Crystal & System & Theory & Remark & Segregation energy from its most stable form, off the lattice sites beside an empty Si site, in bulk NiSi2 (negative if bound) [eV] \\
\hline
C on a Si site at the Si-terminated NiSi$_{2}$(111)/Ti-terminated TiN(111) coincidence interface & substitutional on Si (0.4 Å from the interface plane, one solute per 0.88 nm²), 7:12 commensurate cells, misorientation 10.9°, TiN strains -2.8% and -2.8% & r2SCAN & not checked against measurements; an idealized interface, with no sites tried inside the TiN & -1.14 \\